Within r2SCAN, BiIn2SbO8 (Cmmm) is found to have an In 5p electron count per atom (filled states) of 0.7, a normalized first moment of the occupied In 5p projected density of states about the VBM of -3.22 eV, a Sb 5s electron count per atom (filled states) of 0.7, a normalized first moment of the occupied Sb 5s projected density of states about the VBM of -7.91 eV, a Sb 5p electron count per atom (filled states) of 1.1 and a normalized first moment of the occupied Sb 5p projected density of states about the VBM of -4.46 eV.
Within r2SCAN, RaGd2PtO5 (P4/mbm, No. 127) is found to have a Gd 5d electron count per atom (filled states) of 1.2, a normalized first moment of the occupied Gd 5d projected density of states about the VBM of -3.30 eV, a Gd 4f electron count per atom (filled states) of 7.1, a normalized first moment of the occupied Gd 4f projected density of states about the VBM of -3.36 eV, a Pt 5d electron count per atom (filled states) of 8.3 and a normalized first moment of the occupied Pt 5d projected density of states about the VBM of -2.49 eV.
Within r2SCAN+U, Rb2CoPdO4 (Amm2, No. 38) is found to have an O 2p electron count per atom (filled states) of 5.0 and a normalized first moment of the occupied O 2p projected density of states about the VBM of -3.02 eV.
NaLi2YCl6 (R3, No. 146) was studied in r2SCAN+SOC, where its valence-band spin splitting Δ_v equals 4 meV, its valence-band spin-splitting constant equals 0.07 eV Å, its CB spin splitting equals 18 meV and its CB spin-splitting coefficient α equals 0.09 eV Å.
Within r2SCAN, Mg5ZnIn (P4/mmm) is found to have an ω_p of 6.92 eV, a Fermi velocity v_F (rms) of 10.6 ×10⁵ m/s, a product of electrical resistivity ρ and carrier mean free path λ of 11.5 ×10⁻¹⁶ Ω m², a minimum plasma frequency of 6.91 eV, a largest intraband plasma frequency of 6.92 eV and a resistivity scaling figure of merit ρλ for the best axis of 11.2 ×10⁻¹⁶ Ω m².
BaPdGa6 (P4/mmm, No. 123) was studied in r2SCAN, where its formation energy per atom equals -0.50 eV per atom.
La2Ni5Cu5 (Pmmm) was studied in r2SCAN, where its average volume per atom equals 14.6 Å3/atom.
Ga2Te2S (Cc, No. 9) was studied in r2SCAN+SOC, where its valence-band spin splitting Δ_v equals 0.00 meV, its valence-band spin-splitting constant equals 0.20 eV Å, its CB spin splitting equals 25 meV and its CB spin-splitting coefficient α equals 0.47 eV Å.
Within r2SCAN+rVV10, C24H30B2N2O2 (P-1, No. 2) is found to have an energy above the convex hull of 169 meV/atom, a cohesive energy per atom of 4.90 eV per atom and a ρ_calc of 1.35 g/cm^3.
Within r2SCAN+U+rVV10, C4H12Cu3Mo2N2O10 (P-1) is found to have a minimum H–O interatomic distance of 0.98 Å, a minimum N–H interatomic distance of 1.03 Å, a minimum H–C interatomic distance of 1.09 Å, a minimum Mo–O interatomic distance of 1.72 Å and a minimum Cu–O interatomic distance of 1.90 Å.
Sc3RhB7 (Cmcm, No. 63) was studied in r2SCAN, where its Sc 3d electron count per atom (filled states) equals 1.8, its occupied Sc 3d band center relative to the Fermi level equals -2.85 eV, its Rh 4d electron count per atom (filled states) equals 7.9, its occupied Rh 4d band center relative to the Fermi level equals -4.66 eV, its B 2p electron count per atom (filled states) equals 2.6 and its occupied B 2p band center relative to the Fermi level equals -4.62 eV.
Within r2SCAN, Sc3NTe3 (P21/c, No. 14) is found to have an effective mass of holes at 13° to the bc-plane normal of 0.22 m_0, an effective mass of holes at 13° to the c-axis of 0.53 m_0 and a m_h* along b of 1.0 m_0.
Within r2SCAN+rVV10, RbGeI2Br (Cm, No. 8) is found to have a minimum Ge–Br interatomic distance of 2.49 Å, a minimum Ge–I interatomic distance of 2.80 Å and a minimum Rb–I interatomic distance of 3.99 Å.
CeU3Pu2N6 (C2/m, No. 12) was studied in r2SCAN, where its site-resolved magnetic moment (Ce) equals -0.55 Bohr magnetons.
Ta2V4C3P3 (C2/c, No. 15) was studied in r2SCAN, where its average net Bader charge per Ta atom equals 1.76 e, its average net Bader charge per V atom equals 1.37 e, its average net Bader charge per C atom equals -1.83 e and its average net Bader charge per P atom equals -1.17 e.
Within r2SCAN, ZrSn(BO3)2 (R-3, No. 148) is found to have a boron electric field gradient (V_zz) of 2.70 ×10²¹ V/m², an EFG asymmetry parameter η at the B site of 0.00, a B quadrupolar coupling magnitude of 2.65 MHz, a B NQR frequency ν_NQR (highest line) of 1.33 MHz, an oxygen electric field gradient (V_zz) of -5.25 ×10²¹ V/m² and an EFG asymmetry parameter η at the O site of 0.90.
SrNdIO6 (P-31c, No. 163) was studied in r2SCAN shifted to the HSE06 gap, where its long-wavelength index of refraction equals 1.80, its electronic dielectric constant equals 3.24, its index of refraction at 589 nm equals 1.83, its long-wavelength Δn equals 0.088, its birefringence at 589 nm equals 0.092 and its Abbe number V_d equals 43.
Within r2SCAN, MgTiPd (P4/nmm, No. 129) is found to have a formation energy per atom of -0.49 eV per atom.
Within r2SCAN+U, CdInPuBr6 (P-31c, No. 163) is found to have a minimum Cd–Br interatomic distance of 2.80 Å, a minimum Pu–Br interatomic distance of 2.90 Å and a minimum In–Br interatomic distance of 3.29 Å.
C11H18O3S2 (P21) was studied in r2SCAN+rVV10, where its electron band mass equals 1.90 m_0.
KAgZnS2 (Cmme) was studied in r2SCAN+rVV10, where its potassium electric field gradient (V_zz) equals -0.65 ×10²¹ V/m², its EFG asymmetry parameter η at the K site equals 0.45, its K quadrupolar coupling magnitude equals 0.945 MHz, its K NQR frequency ν_NQR (highest line) equals 0.488 MHz, its silver electric field gradient (V_zz) equals -22.2 ×10²¹ V/m² and its EFG asymmetry parameter η at the Ag site equals 0.42.
Within r2SCAN+rVV10, Sr6Sb2N (P21/c, No. 14) is found to have an ω_p of 2.04 eV, a Fermi velocity v_F (rms) of 3.41 ×10⁵ m/s, a product of electrical resistivity ρ and carrier mean free path λ of 43.1 ×10⁻¹⁶ Ω m², a minimum plasma frequency of 1.91 eV, a largest intraband plasma frequency of 2.15 eV and a resistivity scaling figure of merit ρλ for the best axis of 38.8 ×10⁻¹⁶ Ω m².
Within r2SCAN+U, Ra2CaPuO6 (C2/m, No. 12) is found to have an energy above the convex hull of 0.0 meV/atom and a ρ_calc of 8.29 g/cm^3.
Ba3SrMg2 (P4mm, No. 99) was studied in r2SCAN, where its ω_p equals 2.48 eV, its Fermi velocity v_F (rms) equals 3.95 ×10⁵ m/s, its product of electrical resistivity ρ and carrier mean free path λ equals 32.6 ×10⁻¹⁶ Ω m², its minimum plasma frequency equals 1.01 eV, its largest intraband plasma frequency equals 2.95 eV and its resistivity scaling figure of merit ρλ for the best axis equals 23.3 ×10⁻¹⁶ Ω m².
RbK3Mn2F12 (P-4m2, No. 115) was studied in r2SCAN+U, where its average volume per atom equals 15.4 Å3/atom.
ZrP2Se (Pm, No. 6) was studied in HSE06, where its calculated min. direct gap equals 1.27 eV, its calculated band gap including spin-orbit coupling equals 0.13 eV and its calculated minimum direct band gap with spin-orbit coupling equals 1.26 eV.
La4RuCu (C2/c, No. 15) was studied in r2SCAN, where its optical absorption per unit volume of a small spherical particle in water between 400 and 700 nm equals 17 μm²/μm³ and its optical absorption per unit volume of a small spherical particle in water between 700 and 1350 nm equals 4.4 μm²/μm³.
Au5Bi (Cmmm, No. 65) was studied in r2SCAN, where its DOS at E_F with SOC equals 0.35 per eV per atom.
Rh2PdZn9 (P4/mmm, No. 123) was studied in r2SCAN, where its palladium electric field gradient (V_zz) equals -0.23 ×10²¹ V/m², its EFG asymmetry parameter η at the Pd site equals 0.00, its Pd quadrupolar coupling magnitude equals 3.59 MHz and its Pd NQR frequency ν_NQR (highest line) equals 1.08 MHz.
Within r2SCAN, Ac2H5 (I41/amd, No. 141) is found to have a formation energy per atom of -0.68 eV per atom.
Within HSE06, Na5Pr4Ge4O16F (I-4, No. 82) (remark: 4f levels left out) is found to have a calculated min. direct gap of 5.57 eV.
Within r2SCAN, Y2Cu5Zn5 (Pmmm, No. 47) is found to have a resistivity–mean free path product along the worst axis of 12.7 ×10⁻¹⁶ Ω m².